We ran LAK on r2SCAN geometries on an In atom (bonded to 6 O at 2.11 to 2.44 Å) in amorphous InGaZnO4 of low density (5.24 g/cm³) (defect-free, quenched sample 4) (remark: such values missed their lab check, which had only other elements; a learned potential made the glass) and found that its ¹¹⁵In quadrupole coupling C_Q (eQV_zz/h) is 211 MHz.
When the intrinsic stacking fault (ISF) on (111) in ZnSe (F4̄3m) is calculated with DFT-r2SCAN (remark: this method missed its lab check), the planar fault energy is 19.0 mJ/m² and the unrelaxed fault energy is 19.4 mJ/m².